crystal	symmetry	functional	volume [Å³ per atom]
tetragonal BaFe$_2$NSi$_2$	I4/mmm	DFT-PBEsol	15.2